Simulation summary

HSE06 predicts that the Cl-F pair (Cl_{O}–F_{O}) in α-Al2O3 (charge +1, spin 1/2, about C1 symmetry, nucleus: O with 4 Al at 1.87 to 1.99 Å, 3.9 Å from the atom with the most spin) (remark: this charge is never the stable one; the sign means little, as η is near 1) has a quadrupole coupling eQVzz/h of ¹⁷O of 2.61 MHz and a field-gradient asymmetry η of 0.96. r2SCAN on HSE06 geometries predicts that the Si-Cu pair (Si_{Hf}–Cu_{i}) in m-HfO2 (charge 0, spin 1/2, about C1 symmetry, nucleus: O with 1 Si at 1.64 Å and 2 Hf at 2.08 to 2.19 Å, 3.1 Å from the atom with the most spin) has a quadrupole coupling eQVzz/h of ¹⁷O of -2.59 MHz and a net spin on the atom (in its Voronoi cell) of 0.033 electrons.